Computed values

formula & case & method & remark & result \\
\hline
bare amorphous InGaZnO4 & N atom (in C6H18N3Ti; bonded to 2 C and Ti) of reacted Ti(NMe2)4 (split into C6H18N3Ti (on O and Zn) and C2H6N (on Ga)), coverage 0.86 per nm² & PBEsol ΔSCF on r2SCAN+rVV10 geometries & its lab check passed, but had no case like this; one small patch, and a learned potential made the glass; other products may be lower & core-level N 1s binding energy (from the vacuum level of the adsorbate-free surface, calibrated to one measured line) 404.64 eV \\
anatase TiO₂ supercell of 8 formula units with 1 Ti replaced by Er and 1 H added interstitially & most stable configuration found, cell and ions fully relaxed, Cm symmetry & r2SCAN+rVV10 & not checked against measurements & shortest lattice constant 3.774 Å; middle lattice constant 3.815 Å; longest lattice constant 9.994 Å; volume per formula unit 35.97 Å³; largest displacement from an ideal site 0.75 Å \\
gas-phase reaction Ir(iPr-amd)(CO)2 + H2 → IrH(CO)2 + HiPr-amd & iPr-amd: N,N'-diisopropylacetamidinato & transition-state theory on ωB97M(2)//PBE0-D3(BJ) & not checked against measurements; the saddle lies below the separated products; oxidative addition wasn't searched & log10 of the rate per molecule in s⁻¹ under 100 Pa of the co-reactant (200 °C) -11.7; log10 of the rate per molecule in s⁻¹ under 100 Pa of the co-reactant (300 °C) -7.7; log10 of the rate per molecule in s⁻¹ under 100 Pa of the co-reactant (400 °C) -5.0 \\
a-In-Ga-O (In:Ga = 3:1) containing an O_i defect & q = -1, O bound to In (2.09 Å), In (2.30 Å) and In (2.62 Å) & r2SCAN & a learned potential made the glass & Bader charge of that O -0.94 e \\